Simulation summary

CH3CH2CHC adsorbed on Al-terminated θ-CuAl2(001) by rev-vdW-DF2 => shortest C-Al distance (adsorbate C, surface Al) 1.99 Å, longest C-C bond length in the adsorbate 1.53 Å
SiC on Al-terminated γ-TiAl(110) by rev-vdW-DF2 => shortest C-Al distance (adsorbate C, surface Al) 2.06 Å, shortest C-Ti distance (adsorbate C, surface Ti) 2.08 Å, shortest Si-Al distance (adsorbate Si, surface Al) 2.54 Å, shortest Si-Ti distance (adsorbate Si, surface Ti) 2.66 Å, intramolecular C–Si bond length of the adsorbed species 1.93 Å
chain-C6 adsorbed on Al/Sc-terminated Al3Sc(111), chain-C6: a chain of bare carbon atoms by rev-vdW-DF2 => shortest C-Al distance (adsorbate C, surface Al) 2.00 Å, shortest C-Sc distance (adsorbate C, surface Sc) 2.21 Å, longest C-C bond length in the adsorbate 1.38 Å
CH3CCH/RuAl(100) (Al-terminated) by rev-vdW-DF2 (remark: the program warned about an electronic state) => shortest C-Al distance (adsorbate C, surface Al) 2.00 Å, longest C-H bond length in the adsorbate 1.11 Å, longest C-C bond length in the adsorbate 1.50 Å
CCHC/Al3Ti(110) (Al-terminated) by rev-vdW-DF2 => shortest C-Al distance (adsorbate C, surface Al) 1.93 Å, shortest C-Ti distance (adsorbate C, surface Ti) 2.24 Å, internal C-C bond length of the adsorbate 1.41 Å, intramolecular C–H bond length of the adsorbed species 1.11 Å